Simulation summary

a collision-limit estimate on CCSD(T)//PBE0-D3(BJ) gives the gas-phase reaction [Ti(NH2)4]2 → 2 Ti(NH2)4 (remark: not checked against measurements) an upper bound on log10(k∞/s⁻¹) at 200 °C of 7.3, an upper bound on log10(k∞/s⁻¹) at 300 °C of 9.8 and an upper bound on log10(k∞/s⁻¹) at 400 °C of 11.5.
DFT-PBEsol predicts that a 6-atom Sn cluster on bare tetragonal W2N(001), of the β-Mo2N type (lowest form found, unreacted with the surface) (remark: the same calculation in r2SCAN+rVV10 missed its lab check; the program warned about an electronic state; the surface is metastable, as it has a lower form) has a binding energy per atom relative to free atoms (positive = bound) of 4.59 eV.
RPBE on rescaled PBEsol geometries gives Ir (111) (Fm-3m, #225) (unreconstructed) (remark: not checked against measurements) a vacuum work function of 5.3 eV. In experiments on Ir (fcc, Fm-3m), the work function is 5.76 eV (single crystal, (111) face, field emission retarding potential).
PBEsol + Boltzmann transport with a constant relaxation time predicts that rock-salt ScBi (Fm-3m) (r2SCAN structure) (remark: the same calculation in r2SCAN missed its lab check on Hall coefficients for a constant mean free path; without dispersion, so weakly bound layers or chains may lie too far apart; the mean Hall coefficient's sign depends on the scattering that is assumed) has an ordinary Hall coefficient for ωcτ ≪ 1 at 295 K (RH < 0 for electrons) of 6.99 ×10⁻¹⁰ m³/C.
PBEsol (partly with r2SCAN force constants) + T-matrix and Boltzmann transport gives hydrogen substituting for phosphorus in InP (charge +2, H relaxed off the site, no free-carrier scattering, 1e20 defects/cm³, 300 K, relaxation-time approximation) (remark: the same calculation in r2SCAN missed its lab check on dopants that give free carriers; the defect's scattering is probably a little low) a vibrational frequency below which modes carry 50% of the phonon heat flux of 0.72 THz and a cutoff phonon mean free path for 50% accumulation of κ_lat of 450 nm.
r2SCAN+rVV10 predicts that the reaction [C2F3O2]* + Mo(CO)6 → [C2F3O2]Mo(CO)5* + CO at a full inhibitor layer of CF3COOH (bound by CF3COOH + OH* → C2O2F3* + H2O; 3.4 per nm²), less one molecule per cell, on a-SiO₂ slab with 4.1 surface OH per nm² (1.45 nm² cell) (remark: not checked against measurements; an unconfirmed saddle; one patch of a glass that a learned potential made; the slab has a lower form) has an apparent barrier (transition state vs. separated reactants) of 0.86 eV and a transition-state energy relative to the adsorbed state of 1.54 eV.
transition-state theory on optB88-vdW//r2SCAN+rVV10 predicts that the reaction [C2H3O2]* + Mo(C6H6)2 → [C2H3O2]Mo(C6H6)* + C6H6 at a full inhibitor layer of acetic acid (bound by AcOH + OH* → C2H3O2* + H2O; 5.4 per nm²) on a-Al₂O₃ slab with 7.2 surface OH per nm² (1.11 nm² cell, gas at 10 Pa) (remark: not checked against measurements; a structure isn't fully relaxed; from a constrained structure, not a true saddle; one patch of a glass that a learned potential made; the reference layer relaxed to a lower form; the slab has a lower form; with estimated vibrations) has a log10 of net reaction events per site per second at 150 °C, disregarding competing reactions of -9.6, a log10 of net reaction events per site per second at 250 °C, disregarding competing reactions of -7.2 and a log10 of net reaction events per site per second at 350 °C, disregarding competing reactions of -5.8.
r2SCAN+rVV10 predicts that an O atom (in C6H18HfN3O3; bonded to 2 O) of the adsorbed product of the step O-Hf(NMe2)3* + O3 → O-Hf(NMe2)2(NMeCH2-OOOH)* (earlier: Hf(NMe2)4 binds at O-H and loses NMe2 as HNMe2) on HfO₂(-111) (monoclinic, hydroxylated, 2.3 terminal OH nm⁻² + 2.3 bridging OH nm⁻²) (coverage 0.76 per nm²) (remark: the product may have lower forms) has a d_min(O–O) of 1.40 Å, an O-O bond length (max) of 1.49 Å and a height h above the top non-H atom of the adsorbate-free slab of 2.4 Å.